Ni3Si (space group Pm-3m) was studied in RPBE + defect scattering theory (remark: not checked against measurements; it's magnetic in only some functionals), where its residual resistivity per at.% excess Ni in the dilute limit, with Ni_Si antisite defects equals 73.2 μΩ-cm.
Within PBEsol + defect scattering theory, orthorhombic Ni5Al3 (space group Cmmm, no. 65) (with the a axis shorter than b) (remark: not checked against measurements) is found to have a ρ0 per at.% excess Ni (dilute limit, Ni_Al antisite, Wyckoff position 2b) of 11.2 μΩ-cm and a Δρ0 per at.% excess Al, Al_Ni(2a) antisite-compensated, dilute limit of 22.1 μΩ-cm.